Cu6MoO8 in R-3 by r²SCAN+U+rVV10 → atomic volume 10.6 Å^3/atom
monoclinic KYBeF₆ in No. 11 by G0W0 with spin-orbit coupling → calculated electronic band gap 12.38 eV
tetragonal LuNi₄As₂ in No. 136 by r²SCAN → formation energy per atom -0.62 eV/atom
TaNb3Ni2 in Fmm2, (100) surface, no spin by r²SCAN → E_surf 2.72 J/m2
orthorhombic Co₂RhS₄ in No. 74 by HSE → calculated electronic band gap 1.48 eV
orthorhombic Sr₃OTe₂ in No. 62 by HSE → calculated smallest valence-to-conduction band separation at the same k-point 2.84 eV
hexagonal Sr₃AsP₂ in No. 189 by r²SCAN → mass per unit volume 3.77 g/cm3, ΔE vs. competing phases 10 meV atom⁻¹, energy of cohesion 3.76 eV/atom
Na6CeO5 in Cmcm by r²SCAN → mass per unit volume 3.48 g/cm3, ΔE vs. competing phases 12 meV atom⁻¹, energy of cohesion 4.06 eV/atom